HISS predicts that the (001) facet of OsSi₂ in No. 64 (10.3 Å thick film) has a work function of 4.94 eV.
r2SCAN+D3(BJ) gives a Si substitutional on Se (Si_{Se}) in 1T-PtSe₂ in No. 164 (1/18 substitution) a lattice constant a of 3.744 Å, a lattice constant c of 4.945 Å, a mean distance from the doped site to its 3 nearest neighbours of 2.448 Å and a change in volume per atom of -4.817 %.
HISS gives Ti₃Si₅Ge in No. 5 a computed band gap of 0.00 eV.
MS-PBEl gives a sheet of Ta3WSe8 a density of states within about 0.4 eV of the Fermi level of 0.449 states/eV per atom.